Simulation summary

## tetragonal Na₂ZnSnGe₄ [I4̄2d]
r2SCAN results
ΔHf: -0.12 eV/atom

## TiSe3 [P21/m]
Boltzmann transport with scattering in proportion to the density of states (r2SCAN's bands fitted to HSE06's, with spin-orbit coupling) results
undoped Seebeck coefficient at 600 K (scattering rate proportional to the DOS): 52 uV/K
thermopower at 600 K for electron doping of 10²¹ cm⁻³ in the DOS scattering model: -60 uV/K
thermoelectric power for 10²¹ holes/cm³ at 600 K assuming a relaxation time inversely proportional to the density of states: 50 uV/K

## monoclinic BaLaLuTiO₆ [Pc]
r2SCAN results
ΔHf: -3.58 eV/atom

## orthorhombic BaCr₂Si₂O₇ [Pnma], temperature: 600
Boltzmann equation in r2SCAN+U results
remark: without scattering by spins
average κ_lat (r2SCAN+U, 600 K): 1.62 W/m·K
lattice thermal conductivity along the least conductive direction at 600 K (BTE, r2SCAN+U): 1.12 W/m·K
ratio of maximum to minimum directional lattice thermal conductivity at 600 K from the Boltzmann transport equation with r2SCAN+U: 1.82

## tetragonal ScZrPd₆ [P4/mmm]
r2SCAN results
ΔHf: -0.88 eV/atom

## tetragonal Zn₄SiO₆ [I4̄2d], temperature: 300, bands: hse06, carriers: electrons, doping: 19
perturbation theory (r2SCAN) results
optical dielectric constant (AMSET input): 3.4

## Ca3PdP2 [Pnma]
HSE06 results
calculated Eg: 0.71 eV

## hexagonal Pt₂B [P6₃/mmc], (101̄0) slab
r2SCAN results
surface formation energy: 1.21 J m-2